We ran rev-vdW-DF2 on Si2C3 in Imm2, No. 44 (at 2 GPa) and found that its mean atomic volume is 10.1 A^3/atom. We ran HISS on Al5Co6Nb in Cmmm, No. 65 (remark: doubtful) and found that its mean atomic volume is 13.0 A^3/atom. We ran PET-OMAD-S (machine-learned potential) on SiSn in P63mc, No. 186 (under biaxial strain of +1% in the (0001) plane) and found that its mean atomic volume is 27.3 A^3/atom. When GaMo2C MAX phase is calculated with DFT (PBEsol), the mean atomic volume is 13.0 A^3/atom.